{"formula": "YScNb₂O₈ (yttrium scandium niobium oxide)", "sg": "P2, #3", "case": "under biaxial strain of +1.5% in the (001) plane", "xc": "GGA-PBEsol", "calculated energy gap [eV]": 3.44}
{"formula": "NbSiC₂", "sg": "R3m, #160", "case": "+1.8% [112̄0]/[11̄00] shear strain", "xc": "GGA-PBE", "density of states within about 0.2 eV of the Fermi energy [states/eV per atom]": 0.471, "mean carrier speed at the Fermi energy [10⁵ m/s]": 3.300, "strain energy E_s [meV/atom]": 1.573, "σ_shear [GPa]": 2.253}
{"formula": "Ni₂OSI₂", "sg": "Pmm2, #25", "case": "+2.4% [010]/[001] shear strain", "xc": "rev-vdW-DF2", "calculated energy gap [eV]": 0.00}
{"formula": "ZrWO₅ (zirconium tungsten oxide)", "sg": "I4mm, #107", "case": "under 7.5 GPa pressure", "xc": "MACE-MPA-0 (machine-learned potential)", "mean atomic volume [Å³/atom]": 18.6}
{"formula": "MnZnS₂ (manganese zinc sulfide)", "sg": "Cm, #8", "case": "under biaxial strain of -2% in the (010) plane", "xc": "GGA-PBEsol", "d_max from Zn to its first coordination shell [angstrom]": 2.314, "ε_zz (z normal to the (010) plane) [%]": 1.962}
{"formula": "AlB5N6", "sg": "P-6m2", "xc": "HSE06@PBE", "calculated energy gap [eV]": 5.14}
{"formula": "scandium orthoaluminate (ScAlO₃)", "sg": "R3c, #161", "xc": "revPBE", "remark": "doubtful", "electron band mass [m0]": 2.71}
{"formula": "GaAlB₂N₄", "sg": "Cm, #8", "case": "under uniaxial strain of +3% in the [001] direction, other dimensions fixed", "xc": "GGA-PBEsol", "total (electronic + ionic) dielectric constant": 11.0}
{"formula": "WMoSe₄ (tungsten molybdenum selenide)", "case": "2D form, uniaxial ΔL/L_0 = +1.5% along the in-plane direction orthogonal to a shortest lattice vector", "xc": "GGA-PBEsol", "EA [eV]": 3.76}
{"formula": "manganous bromide (MnBr₂)", "sg": "P1̄, #2", "case": "constrained to the CrBr₂ lattice", "xc": "DFT-LDA", "total magnetic moment per atom [μB/atom]": 0.00}
{"formula": "La₄Mn₃FeSi₄ (lanthanum manganese iron silicide)", "sg": "I4̄2m, #121", "xc": "MS2", "remark": "doubtful: it includes the strain energy of another functional's geometry", "ΔH_f [eV/atom]": -0.45}
{"formula": "ditantalum pentoxide (Ta₂O₅)", "sg": "Cmmm, #65", "case": "(010) biaxial strain, ε_∥ = +2.4%, ε_⊥ = 0", "xc": "GGA-PBEsol", "hole effective mass (harmonic mean over directions) [m0]": 2.355, "strain energy E_s [meV/atom]": 27.22, "average of the two in-plane principal stresses (tension taken as positive) [GPa]": 12.79}
{"formula": "Hf₃ZrO₈ (hafnium zirconium oxide)", "sg": "I4̄2m, #121", "xc": "PW91", "calculated energy gap [eV]": 4.47}
{"formula": "SnGe₅Se₂Te₄", "sg": "Cm, #8", "case": "-1% uniaxial deformation along [001]", "xc": "HSE06@PBE", "remark": "doubtful: the step to a band edge, which was taken from another method's bands, may not hold here", "calculated minimum direct band gap [eV]": 0.953}
{"formula": "ZrTa₃Si₄ (zirconium tantalum silicide)", "sg": "Pm, #6", "xc": "GGA-PBEsol", "minimum first-shell coordination distance d_min of Zr [angstrom]": 2.618, "d_max from Zr to its first coordination shell [angstrom]": 2.794}
{"formula": "cobalt blue (CoAl₂O₄)", "case": "under uniaxial strain of -3.6% in the [110] direction, other dimensions fixed", "xc": "DFT-LDA", "remark": "doubtful", "hole effective mass (harmonic mean over directions) [m0]": 3.733}
{"formula": "Fe-Ni compound Fe₃Ni₂", "sg": "P4/mmm, #123", "case": "under biaxial strain of -1% in the (001) plane", "xc": "GGA-PBEsol", "remark": "doubtful", "strain energy E_s [meV/atom]": 2.092}
{"formula": "ErCo4Si", "sg": "P-6m2", "xc": "MACE-MPA-0 (machine-learned potential)", "minimum optical phonon frequency ω_min at the Γ point (imaginary modes negative) [cm-1]": 63.34}
{"formula": "zirconium(IV) molybdate (ZrMo₂O₈)", "case": "2D form, uniaxial ΔL/L_0 = +0.8% along the in-plane direction orthogonal to a shortest lattice vector", "xc": "PBE+U", "ionisation energy [eV]": 8.78}
{"formula": "Ta₃Nb₃C₂N₄", "sg": "Cm, #8", "case": "(001) biaxial strain, ε_∥ = +2%, ε_⊥ = 0", "xc": "GGA-PBEsol", "average nearest-neighbour interatomic distance [angstrom]": 2.204, "minimum first-shell coordination distance d_min of C [angstrom]": 2.187, "d_max from C to its first coordination shell [angstrom]": 2.261}
{"formula": "Pt-In-Ga compound Pt₄InGa", "sg": "P6̄m2, #187", "case": "constrained to the Ni₄InGa lattice", "xc": "GGA-PBE", "density of states within about 0.2 eV of the Fermi energy [states/eV per atom]": 0.251}
{"formula": "Ho-Gd-Co-Bi compound Ho₈Gd₄Co₅Bi", "sg": "Immm, #71", "xc": "PBE+U", "mean atomic volume [Å³/atom]": 24.7}
{"formula": "AgAu3Se2", "sg": "R-3m", "xc": "GGA-PBE", "density of states within about 0.2 eV of the Fermi energy [states/eV per atom]": 0.479}
{"formula": "MoCrSi₂ (molybdenum chromium silicide)", "sg": "P2₁, #4", "case": "under biaxial strain of +0.8% in the (100) plane", "xc": "r²SCAN", "mean atomic volume [Å³/atom]": 13.3}